Calculated properties

An O atom (neighbours Ga at 1.88 Å (which has 4 O), In at 2.22 Å (6 O), In at 2.28 Å (5 O), In at 2.31 Å (6 O)) in amorphous InGaZnO4 (cooled at 3 K/ps) (defect-free, quenched sample 2, 1 eV broadening, energy scale calibrated to ZnO's measured peak) was studied in r2SCAN with a full core hole (remark: such values missed their lab check; a learned potential made the glass), where its O K-edge onset energy (σ = 0.25 Mb) equals 532.22 eV, its centroid energy of the O K-edge absorption spectrum between 528 and 548 eV equals 538.31 eV, its position of the 1st of 2 absorption peaks at the O K edge equals 533.8 eV and its position of the 2nd of 2 oxygen K-edge absorption peaks equals 539.1 eV.